Computed values

Au4Bi2S (space group I4/mmm) by r2SCAN+rVV10 -> magnetic moment 0.00 Bohr magnetons per atom
CoGa2O5 (space group C2/m) by r2SCAN+U -> average volume per atom 10.7 A^3/atom
Mn3RuGaSb5 (space group P2_1/c) by r2SCAN+rVV10 (remark: the magnetic order is undecided) -> magnetic moment 1.11 Bohr magnetons per atom
Cs5KAsI3 (space group P3m1) by r²SCAN -> calculated density 3.08 g/cm³, energy above the lowest-energy combination of other phases 97 meV/atom, cohesive energy of the solid 2.24 eV per atom, total DOS at the Fermi energy 0.12 per eV per atom
potassium cyanide (space group P1) by r²SCAN -> magnetic moment 0.00 Bohr magnetons per atom
K2CrSe3 (space group C2/c) by r2SCAN+rVV10 -> average volume per atom 28.2 A^3/atom
FePd2 (space group Fddd) by r²SCAN -> average volume per atom 14.4 A^3/atom
Cs4OI2 (space group I4/mmm) by diffusion Monte Carlo on cohesion (with LDA's fixed nodes, against r2SCAN) -> cohesive energy correction ΔE_coh from diffusion quantum Monte Carlo 0.06 eV per atom
Y3Ni6N (space group Cm) by r²SCAN -> E_form -0.58 eV per atom
PdGa2S4 (space group Pnnm), non-spin-polarized by r2SCAN+rVV10 -> calculated density 4.25 g/cm³, cohesive energy of the solid 3.95 eV per atom
Zn2Sc2O5 (space group Cc) by r²SCAN -> theoretical minimum direct band gap 3.30 eV
Fe4Co3NiSi16 (space group P4/mmm) by r²SCAN -> E_form -0.25 eV per atom